DFT results

TASK on r2SCAN+rVV10 geometries gives a polar o-phase (Pca21) Hf0.5Zr0.5O2 (111) layer between two grounded Ir (111) contacts (6 cation planes thick, ordered alloy, fcc Ir strained to fit the film, abrupt single-domain model, polarization counted from cubic fluorite, with 1 O removed for each outermost cation at its top interface, polarized away from the top interface) (remark: not checked against measurements) a shift of the top interface's electron barrier from the stoichiometric interface's of -0.64 eV.
LDA on r2SCAN+rVV10 geometries predicts that the W/o-Hf0.5Zr0.5O2/W stack in short circuit ((001)-oriented Pca2_1 film, (110)-oriented metal) (8 cation planes thick, ordered alloy, bcc W strained to fit the film, single domain, polarization counted from cubic fluorite, with Ge in place of all the outermost cations at its top interface, polarized toward the top interface) (remark: not checked against measurements; an interface reacted) has a shift of the top interface's electron barrier from the stoichiometric interface's of -0.52 eV.